First-principles data

Calculations on Hf1 O6 Si2 in #15 with GGA-PBEsol yield an E_form of -3.06 eV/atom.
Calculations on Ga2 Pt2 Sc1 Sr1 in #164 with GGA-PBEsol yield an E_form of -0.96 eV/atom.
Calculations on Nb1 O5 V1 in #62 with BEEF-vdW (remark: doubtful: it includes the strain energy of another functional's geometry) yield an E_form of -2.57 eV/atom.
Calculations on Ga2 Ru8 Ta1 Zr5 in #10 with rev-vdW-DF2 (remark: doubtful: it includes the strain energy of another functional's geometry) yield an E_form of -0.61 eV/atom.
With LDA, we obtain for Ga2 In2 S3 Se1 in #8 an E_form of -0.64 eV/atom.
Calculations on Mo2 V5 in #12 with r²SCAN yield an E_form of -0.09 eV/atom.
Calculations on Ba2 Ca1 S2 Se2 Sr1 in #10 with r²SCAN yield an E_form of -2.37 eV/atom.
With LDA, we obtain for Cs2AgCuCl6 in I4/mmm (remark: doubtful: it includes the strain energy of another functional's geometry) an E_form of -1.32 eV/atom.